{"formula": "(0001)-oriented GaN with NH₂ (θ = 0.75) and NH₃ (θ = 0.25) preadsorbed on separate top Ga atoms, plus HCl adsorbed at an areal density of 3.8 × 10¹⁴ cm⁻²", "case": "1.05 nm² surface cell", "xc": "r²SCAN+rVV10", "remark": "a rebuilt layer, which a real surface needn't reach; the polar slab has an unscreened field", "mean Bader charge before the modification (lifted surface Ga bonded to 1 Cl of the added atoms) [e]": 1.69, "mean Bader charge after the modification (lifted surface Ga bonded to 1 Cl of the added atoms) [e]": 1.77}